Calculated properties

* gaseous SnF(OH)3⁺, doublet, cation of: fluorotrihydroxotin: ωB97X-D3(BJ) widest O–Sn–O angle 117 °